compound  case  method  remark  result
amorphous SiO2 with 4.1 OH per nm²  band of the symmetric Si-Cl stretch of Cl bonded to Si (one mode per cell) at the reacting site before the step O-H* + O-SiCl3* → (O)2SiCl2* + HCl (earlier: SiCl4 binds at O-H and loses Cl as HCl), 1.5 nm² cell  r2SCAN+rVV10  one small patch, and a learned potential made the glass  mean length of the stretching bonds 2.022 Å; Cartesian force constant between the bond's two atoms (along the bond) 16.2 eV/Å²
hydroxylated monoclinic HfO2 (-111) facet with 2.3 terminal OH and 2.3 μ-OH groups per nm²  C atom (in C8H20N2OTa; bonded to 2 H, N and C; one of 2 alike) of the adsorbed product of the step O-Ta(NtBu)(NEt2)2* + H2O → O-Ta(NtBu)(NEt2)(OH)* + HNEt2 (earlier: Ta(NtBu)(NEt2)3 binds at O-H and loses NEt2 as HNEt2), adsorbed at an areal density of 0.76/nm²  HSE06 ΔSCF on r2SCAN+rVV10 geometries  not checked against measurements; the product may have lower forms  core-level C 1s binding-energy shift (relative to C bonded to 2 H, N and C in gaseous Ta(NtBu)(NEt2)3, a mean over 6 such atoms) 0.18 eV